First-principles data

adsorbed Br2 on bare W(110), coverage 0.88 per nm², reacted: split into 2 × Br (on W), 1 Br-Br bond opened
functional: rev-vdW-DF2
shortest Br_ads–W_surf bond distance: 2.64 Å